HSE06 ΔSCF on r²SCAN+rVV10 geometries run on amorphous Al2O3 with 7.2 F per nm², Cl atom (bonded to Hf; one of 4 alike) of intact adsorbed HfCl4, coverage 0.90 per nm² (remark: its lab check passed, but had no case like this; one small patch, and a learned potential made the glass; the surface is metastable, as it has a lower form; at best metastable, as a reacted form is lower) finished: core-level Cl 2p3/2 binding energy (from the vacuum level of the adsorbate-free surface, calibrated to one measured line) = 204.60 eV
RPBE ΔSCF on r²SCAN+rVV10 geometries run on Ir(111) with one fcc-bound O atom per four top-layer Ir atoms (2×2 periodicity), Cl atom (bonded to Ir of the surface) of adsorbed atomic Cl, coverage 0.98 per nm² finished: core-level Cl 2p3/2 binding energy (from the Fermi level, calibrated to one measured line) = 196.98 eV
PBEsol ΔSCF on r²SCAN+rVV10 geometries run on bare Mo(110), Cl atom (in Cl3Mo; bonded to Mo, and to 2 Mo of the surface) of the adsorbed product of the step MoCl4* → MoCl3* + Cl* (earlier: MoCl5 dissociates at its bond to Cl), coverage 0.89 per nm² (remark: its lab check passed, but had no case like this; the product may have lower forms) finished: core-level Cl 2p3/2 binding energy (from the Fermi level, calibrated to one measured line) = 199.23 eV
r²SCAN ΔSCF on r²SCAN+rVV10 geometries run on adsorbate-free Ru (0001) facet, Cl atom (bonded to 3 Ru of the surface) of reacted ClF3 (split into Cl (on Ru) and 3 × F (on Ru)), coverage 0.99 per nm² (remark: its lab check passed, but had no case like this; other products may be lower) finished: core-level Cl 2p3/2 binding energy (from the Fermi level, calibrated to one measured line) = 198.86 eV
PBEsol ΔSCF on r²SCAN+rVV10 geometries run on (101) face of alpha-cristobalite SiO₂ carrying 4.9 hydroxyls per square nanometre as single silanols, Cl atom (in Cl2H2MoO2; bonded to Mo; accepting 2 H bonds from O) of the adsorbed product of the step O-MoCl3(OH)* + H2O → O-MoCl2(OH)2* + HCl (earlier: MoCl5 binds at O-H and loses Cl as HCl, then H2O replaces the grafted group's Cl with OH, releasing HCl), coverage 0.61 per nm² (remark: its lab check passed, but had no case like this; the product may have lower forms) finished: core-level Cl 2p3/2 binding energy (from the vacuum level of the adsorbate-free surface, calibrated to one measured line) = 204.63 eV
r²SCAN ΔSCF on r²SCAN+rVV10 geometries run on bare MgO(100), Cl atom (bonded to Si, and to Mg of the surface; one of 2 alike) of intact adsorbed SiH2Cl2, coverage 0.71 per nm² (remark: its lab check passed, but had no case like this; a bond of the surface opens) finished: core-level Cl 2p3/2 binding energy (from the vacuum level of the adsorbate-free surface, calibrated to one measured line) = 203.02 eV
PBEsol ΔSCF on r²SCAN+rVV10 geometries run on bare Si(100), with buckled dimers (p(2×2)), Cl atom (bonded to Si of the surface; one of 2 alike) of reacted ZrCl4 (split into Cl2Zr (on Si) and 2 × Cl (on Si)), coverage 0.85 per nm² (remark: its lab check passed, but had no case like this; other products may be lower) finished: core-level Cl 2p3/2 binding energy (from the vacuum level of the adsorbate-free surface, calibrated to one measured line) = 203.85 eV
r²SCAN ΔSCF on r²SCAN+rVV10 geometries run on gaseous tetrachlorooxotungsten (WOCl4), Cl atom (bonded to W; one of 4 alike), isolated molecule (remark: its lab check passed, but lacked some of these elements) finished: core-level Cl 2p3/2 binding energy (from the vacuum level, calibrated to one measured line) = 206.01 eV, core-level Cl 2p3/2 binding-energy shift (relative to Cl bonded to H in gaseous HCl) = -1.38 eV, initial-state part of the Cl 2p3/2 shift (relative to Cl bonded to H in gaseous HCl) = 0.41 eV, final-state (screening) part of the Cl 2p3/2 shift (relative to Cl bonded to H in gaseous HCl) = -1.79 eV
RPBE ΔSCF on r²SCAN+rVV10 geometries run on bare NiAl(110), Cl atom (bonded to Al and 2 Ni of the surface) of reacted PCl3 (split into P (on Al and Ni) and 3 × Cl (on Al and Ni)), coverage 1.08 per nm² (remark: its lab check passed, but had no case like this; other products may be lower) finished: core-level Cl 2p3/2 binding energy (from the Fermi level, calibrated to one measured line) = 198.97 eV
r²SCAN ΔSCF on r²SCAN+rVV10 geometries run on hydroxylated (-111) face of monoclinic-phase ZrO₂ bearing 4.5 bridging OH groups per square nanometer, Cl atom (in Cl2HHfO; bonded to Hf, and to Zr of the surface) of the adsorbed product of the step O-HfCl3* + H2O → O-HfCl2(OH)* + HCl (earlier: HfCl4 binds at O-H and loses Cl as HCl), coverage 0.75 per nm² (remark: its lab check passed, but had no case like this; the product may have lower forms) finished: core-level Cl 2p3/2 binding energy (from the vacuum level of the adsorbate-free surface, calibrated to one measured line) = 203.54 eV
RPBE ΔSCF on r²SCAN+rVV10 geometries run on bare (010) surface of NiSi (space group Pnma, b < a and b < c), Cl atom (bonded to Mo, and to Si of the surface; one of 2 alike) of intact adsorbed MoOCl4, coverage 0.89 per nm² (remark: its lab check passed, but had no case like this; the thin slab distorts; the surface is metastable, as it has a lower form; at best metastable, as a reacted form is lower) finished: core-level Cl 2p3/2 binding energy (from the Fermi level, calibrated to one measured line) = 199.01 eV
r²SCAN ΔSCF on r²SCAN+rVV10 geometries run on bare, unpassivated (001) surface of the C54 polymorph of TiSi₂, Cl atom (bonded to Ta) of intact adsorbed TaCl5, coverage 0.64 per nm² (remark: its lab check passed, but had no case like this; the thin slab distorts; the surface is metastable, as it has a lower form; at best metastable, as a reacted form is lower; a charge-transfer final state, so the main line may lie higher) finished: core-level Cl 2p3/2 binding energy (from the Fermi level, calibrated to one measured line) = 197.37 eV